Computed values

Q: What does r2SCAN+rVV10 give for Cs5KAsI3 (space group C2/m)?
A: The magnetization M is 0.00 μB per atom.

Q: What does r2SCAN+rVV10 give for BiGa$_2$O$_5$ (space group P2$_1$/c, no. 14)?
A: The volume per atom is 11.3 Å³ per atom.

Q: What does HSE06 give for GdY$_3$RuI$_5$ (space group P1, no. 1)?
A: The theoretical band-gap energy is 0.51 eV.

Q: What does r²SCAN give for ZnGa2SiN4 (space group Pc)?
A: The magnetization M is 0.00 μB per atom.